First-principles data

KAsH2 (C2), element: K; PBEsol, harmonic; lowest zone-centre optic phonon frequency in PBEsol (negative values denote imaginary modes) 76 1/cm; ω_max(Γ) (PBEsol, no NAC) 1983 1/cm; lowest phonon frequency at cell-doubling q-points (PBEsol, negative if imaginary) 37 1/cm; most negative phonon frequency (PBEsol, 0 if no imaginary modes) 0 1/cm; PBEsol highest phonon frequency ω_max 2035 1/cm; mean vibrational frequency calculated with the PBEsol functional 531 1/cm
cesium bromodiiodide (R3m), element: Cs; PBEsol, harmonic; lowest zone-centre optic phonon frequency in PBEsol (negative values denote imaginary modes) 33 1/cm; ω_max(Γ) (PBEsol, no NAC) 153 1/cm; lowest phonon frequency at cell-doubling q-points (PBEsol, negative if imaginary) 11 1/cm; most negative phonon frequency (PBEsol, 0 if no imaginary modes) 0 1/cm; PBEsol highest phonon frequency ω_max 193 1/cm; mean vibrational frequency calculated with the PBEsol functional 63 1/cm
TlInI₂ (R3̄m), element: Tl; PBEsol, harmonic; lowest zone-centre optic phonon frequency in PBEsol (negative values denote imaginary modes) 41 1/cm; ω_max(Γ) (PBEsol, no NAC) 74 1/cm; lowest phonon frequency at cell-doubling q-points (PBEsol, negative if imaginary) 16 1/cm; most negative phonon frequency (PBEsol, 0 if no imaginary modes) 0 1/cm; PBEsol highest phonon frequency ω_max 96 1/cm; mean vibrational frequency calculated with the PBEsol functional 50 1/cm
Ba₂NI (R3̄m), element: Ba; PBEsol, harmonic; lowest zone-centre optic phonon frequency in PBEsol (negative values denote imaginary modes) 48 1/cm; ω_max(Γ) (PBEsol, no NAC) 332 1/cm; lowest phonon frequency at cell-doubling q-points (PBEsol, negative if imaginary) 27 1/cm; most negative phonon frequency (PBEsol, 0 if no imaginary modes) 0 1/cm; PBEsol highest phonon frequency ω_max 385 1/cm; mean vibrational frequency calculated with the PBEsol functional 111 1/cm
SrGaSnH (P3m1), element: Sr; PBEsol, harmonic; lowest zone-centre optic phonon frequency in PBEsol (negative values denote imaginary modes) 107 1/cm; ω_max(Γ) (PBEsol, no NAC) 1197 1/cm; lowest phonon frequency at cell-doubling q-points (PBEsol, negative if imaginary) 50 1/cm; most negative phonon frequency (PBEsol, 0 if no imaginary modes) 0 1/cm; PBEsol highest phonon frequency ω_max 1269 1/cm; mean vibrational frequency calculated with the PBEsol functional 312 1/cm
KAgTe (P6₃/mmc), element: Ag; PBEsol, harmonic; lowest zone-centre optic phonon frequency in PBEsol (negative values denote imaginary modes) 37 1/cm; ω_max(Γ) (PBEsol, no NAC) 147 1/cm; lowest phonon frequency at cell-doubling q-points (PBEsol, negative if imaginary) 25 1/cm; most negative phonon frequency (PBEsol, 0 if no imaginary modes) 0 1/cm; PBEsol highest phonon frequency ω_max 165 1/cm; mean vibrational frequency calculated with the PBEsol functional 93 1/cm
BaIn2Te4 (I422), element: Ba; PBEsol, harmonic; lowest zone-centre optic phonon frequency in PBEsol (negative values denote imaginary modes) 29 1/cm; ω_max(Γ) (PBEsol, no NAC) 188 1/cm; lowest phonon frequency at cell-doubling q-points (PBEsol, negative if imaginary) 26 1/cm; most negative phonon frequency (PBEsol, 0 if no imaginary modes) 0 1/cm; PBEsol highest phonon frequency ω_max 189 1/cm; mean vibrational frequency calculated with the PBEsol functional 93 1/cm
CsTlI₂ (P4/mmm), element: Tl; PBEsol, harmonic; lowest zone-centre optic phonon frequency in PBEsol (negative values denote imaginary modes) 12 1/cm; ω_max(Γ) (PBEsol, no NAC) 79 1/cm; lowest phonon frequency at cell-doubling q-points (PBEsol, negative if imaginary) 9 1/cm; most negative phonon frequency (PBEsol, 0 if no imaginary modes) 0 1/cm; PBEsol highest phonon frequency ω_max 94 1/cm; mean vibrational frequency calculated with the PBEsol functional 47 1/cm
NaInSnTe₄ (I4̄), element: In; PBEsol, harmonic; lowest zone-centre optic phonon frequency in PBEsol (negative values denote imaginary modes) 35 1/cm; ω_max(Γ) (PBEsol, no NAC) 185 1/cm; lowest phonon frequency at cell-doubling q-points (PBEsol, negative if imaginary) 12 1/cm; most negative phonon frequency (PBEsol, 0 if no imaginary modes) 0 1/cm; PBEsol highest phonon frequency ω_max 191 1/cm; mean vibrational frequency calculated with the PBEsol functional 102 1/cm
Cu₃PoS₃Cl (R3m), element: Cu; PBEsol, harmonic; lowest zone-centre optic phonon frequency in PBEsol (negative values denote imaginary modes) 51 1/cm; ω_max(Γ) (PBEsol, no NAC) 337 1/cm; lowest phonon frequency at cell-doubling q-points (PBEsol, negative if imaginary) 25 1/cm; most negative phonon frequency (PBEsol, 0 if no imaginary modes) 0 1/cm; PBEsol highest phonon frequency ω_max 348 1/cm; mean vibrational frequency calculated with the PBEsol functional 168 1/cm
RbTlI2 (P4/mmm), element: Tl; PBEsol, harmonic; lowest zone-centre optic phonon frequency in PBEsol (negative values denote imaginary modes) -14 1/cm; ω_max(Γ) (PBEsol, no NAC) 88 1/cm; lowest phonon frequency at cell-doubling q-points (PBEsol, negative if imaginary) -12 1/cm; most negative phonon frequency (PBEsol, 0 if no imaginary modes) -14 1/cm; PBEsol highest phonon frequency ω_max 100 1/cm
CsCuS (Cmcm), element: Cu; PBEsol, harmonic; lowest zone-centre optic phonon frequency in PBEsol (negative values denote imaginary modes) 33 1/cm; ω_max(Γ) (PBEsol, no NAC) 431 1/cm; lowest phonon frequency at cell-doubling q-points (PBEsol, negative if imaginary) 17 1/cm; most negative phonon frequency (PBEsol, 0 if no imaginary modes) 0 1/cm; PBEsol highest phonon frequency ω_max 441 1/cm; mean vibrational frequency calculated with the PBEsol functional 138 1/cm
KInSnTe4 (I222), element: In; PBEsol, harmonic; lowest zone-centre optic phonon frequency in PBEsol (negative values denote imaginary modes) 14 1/cm; ω_max(Γ) (PBEsol, no NAC) 200 1/cm; lowest phonon frequency at cell-doubling q-points (PBEsol, negative if imaginary) 14 1/cm; most negative phonon frequency (PBEsol, 0 if no imaginary modes) 0 1/cm; PBEsol highest phonon frequency ω_max 204 1/cm; mean vibrational frequency calculated with the PBEsol functional 95 1/cm
KNa₂Bi (Fm3̄m), element: K; PBEsol, harmonic; lowest zone-centre optic phonon frequency in PBEsol (negative values denote imaginary modes) 80 1/cm; ω_max(Γ) (PBEsol, no NAC) 141 1/cm; lowest phonon frequency at cell-doubling q-points (PBEsol, negative if imaginary) 43 1/cm; most negative phonon frequency (PBEsol, 0 if no imaginary modes) 0 1/cm; PBEsol highest phonon frequency ω_max 176 1/cm; mean vibrational frequency calculated with the PBEsol functional 100 1/cm
Ba4Bi2O (I4mm), element: Ba; PBEsol, harmonic; lowest zone-centre optic phonon frequency in PBEsol (negative values denote imaginary modes) 43 1/cm; ω_max(Γ) (PBEsol, no NAC) 229 1/cm; lowest phonon frequency at cell-doubling q-points (PBEsol, negative if imaginary) 20 1/cm; most negative phonon frequency (PBEsol, 0 if no imaginary modes) 0 1/cm; PBEsol highest phonon frequency ω_max 322 1/cm; mean vibrational frequency calculated with the PBEsol functional 95 1/cm
Sr₂AuAs (Fm3̄m), element: Sr; PBEsol, harmonic; lowest zone-centre optic phonon frequency in PBEsol (negative values denote imaginary modes) 63 1/cm; ω_max(Γ) (PBEsol, no NAC) 128 1/cm; lowest phonon frequency at cell-doubling q-points (PBEsol, negative if imaginary) 38 1/cm; most negative phonon frequency (PBEsol, 0 if no imaginary modes) 0 1/cm; PBEsol highest phonon frequency ω_max 161 1/cm; mean vibrational frequency calculated with the PBEsol functional 92 1/cm